PBE predicts that a neutral N vacancy in HfTaCN (#160) (vs. pure elements, 28 atoms/cell) (remark: doubtful: it includes the strain energy of another functional's geometry) has a formation enthalpy of 2.63 eV.
PBEsol predicts that the (11-20) facet of CdSe (#194) (6.1 Å thin film) has a surface energy per unit area of 0.42 J m⁻².
HSE06 predicts that the (110) facet of zinc-blende HgSe (#216) (8.7 Å thin film) has a theoretical direct band gap of 1.311 eV. When bulk HgSe (F-43m) is measured, the band gap is 0.0 eV (zero-gap material).
rev-vdW-DF2 predicts that a neutral S vacancy (site 1 of 4) in GeSb2S4 (#160) (vs. pure elements, 28 atoms/cell) has a formation enthalpy of 1.83 eV.
HSE06 predicts that 2H-MoS2 (biaxially strained by +0.75% in the (0001) plane) has a theoretical widest gap in the density of states around EF of 1.276 eV and a theoretical energy of the lowest unoccupied state relative to the highest occupied state of 1.276 eV.
PBEsol predicts that neutral H at an interstitial site in AuCdSn2 (#164) (cell size N_atoms = 36) has a maximum atomic displacement in the host lattice of 0.234 Å.
HSE06@PBE gives the (001) facet of GeSiO4 (#4) (7.0 Å thin film) a theoretical direct band gap of 4.889 eV.
optB86b-vdW predicts that a sheet of CoCl2 has a maximum atom-resolved spin moment of 2.501 Bohr magnetons.